We ran r2SCAN meta-GGA on SbTi2 in I4/mmm, #139 and found that its nearest neighbours (Ti–Sb) is 2.88 Å and its nearest neighbours (Ti–Ti) is 2.88 Å.

When Ni6SbSe2 in I4mm, #107 is calculated with r2SCAN meta-GGA, the nearest neighbours (Ni–Se) is 2.28 Å, the nearest neighbours (Ni–Sb) is 2.59 Å and the nearest neighbours (Ni–Ni) is 2.60 Å.

We ran r2SCAN meta-GGA on Sc15C19 in P4/mnc and found that its nearest neighbours (C–C) is 1.33 Å and its nearest neighbours (Sc–C) is 2.14 Å.

We ran r2SCAN meta-GGA on Cs2O6PtSe2 in C2/m, #12 and found that its nearest neighbours (Se–O) is 1.65 Å, its nearest neighbours (Pt–O) is 2.02 Å and its nearest neighbours (Cs–O) is 2.92 Å.

When O4PtZn2 in Imma, #74 is calculated with r2SCAN meta-GGA, the nearest neighbours (Zn–O) is 1.94 Å and the nearest neighbours (Pt–O) is 2.02 Å.

We ran r2SCAN meta-GGA on Zr4CuAl in I422 and found that its nearest neighbours (Cu–Al) is 2.44 Å and its nearest neighbours (Zr–Cu) is 2.92 Å.

When B4FeMg in Cmmm, #65 is calculated with r2SCAN meta-GGA, the nearest neighbours (B–B) is 1.69 Å, the nearest neighbours (Fe–B) is 2.14 Å and the nearest neighbours (Mg–B) is 2.47 Å.

We ran r2SCAN meta-GGA on half-Heusler MgPdSb and found that its nearest neighbours (Mg–Pd) is 2.73 Å and its nearest neighbours (Pd–Sb) is 2.73 Å.

When Ac3Ni2GaO9 in P-3m1 is calculated with r2SCAN+U, the nearest neighbours (Ga–O) is 1.96 Å, the nearest neighbours (Ni–O) is 1.96 Å and the nearest neighbours (Ac–O) is 2.76 Å.

We ran r2SCAN meta-GGA on Ca8GaZn2 in Cm, #8 and found that its nearest neighbours (Ca–Zn) is 3.07 Å and its nearest neighbours (Ca–Ga) is 3.17 Å.

When CaGaSr in C2/m, #12 is calculated with r2SCAN meta-GGA, the nearest neighbours (Ca–Ga) is 3.11 Å and the nearest neighbours (Sr–Ga) is 3.40 Å.

When Ca2GaPd4Sn3 in P-4m2, #115 is calculated with r2SCAN meta-GGA, the nearest neighbours (Pd–Ga) is 2.62 Å, the nearest neighbours (Pd–Sn) is 2.62 Å and the nearest neighbours (Ca–Pd) is 3.38 Å.